| formula | symmetry | method | lowest optical phonon at the zone centre (negative if imaginary) [cm⁻¹] |
|---|---|---|---|
| monoclinic Cu₄Hg₂SiGeS₈ | Pm | HSE | 36.08 |